Computed values

| formula | space group | case | theory | remark | quadrupole coupling eQVzz/h of ²⁷Al [MHz] | net spin on the atom (in its Voronoi cell) [electrons] |
|---|---|---|---|---|---|---|
| alpha-Al2O3 | R-3c | Ni on Al's site, charge 0, spin 1/2, about C1 symmetry, nucleus: Al with 6 O at 1.84 to 1.98 Å, 3.49 Å from the atom with the most spin | DD-PBE0 on HSE06 geometries | - | 2.41 | 0.002 |
| 2H-aluminum nitride | - | vanadium on the Al site, charge +1, spin 1/2, about Cs symmetry, nucleus: Al with 4 N at 1.88 to 1.93 Å, 3.13 Å from the atom with the most spin, mean of 2 alike | DD-PBE0 on HSE06 geometries | sensitive to the k-mesh | 3.43 | 0.004 |